First-principles data

compound, case, method, remark, result
gas-phase reaction Sn(CH3)3Cl + HCl → Sn(CH3)2Cl2 + CH4, -, PBE0-D3(BJ)//ωB97X-D3(BJ), -, enthalpy of reaction at 298 K -113.1 kJ mol⁻¹
exchange reaction ReCl5(g) + SiH(CH3)3(g) → ReHCl4(g) + SiCl(CH3)3(g), -, r2SCAN-D4//ωB97X-D3(BJ), not checked against measurements; strong spin-orbit coupling is left out, enthalpy of reaction at 298 K -46.5 kJ mol⁻¹
the gas-phase protolysis Rh(C2H4)2(acac) + PH3 → Rh(C2H4)2(PH2) + Hacac, "Hacac: acetylacetone (enol), acac: acetylacetonate", r2SCAN-D4//ωB97X-D3(BJ), the same calculation in ωB97M-V missed its lab check on transition metals' reaction enthalpies, enthalpy of reaction at 298 K 74.2 kJ mol⁻¹
exchange reaction MoF5(g) + SiH2I2(g) → MoF4I(g) + SiH2FI(g), -, ωB97M-V//ωB97X-D3(BJ), not checked against measurements, enthalpy of reaction at 298 K -58.2 kJ mol⁻¹; ΔG_r at 1 bar and 100 °C -57.9 kJ mol⁻¹; ΔG_r at 1 bar and 200 °C -58.3 kJ mol⁻¹; ΔG_r at 1 bar and 300 °C -58.8 kJ mol⁻¹; ΔG_r at 1 bar and 400 °C -59.2 kJ mol⁻¹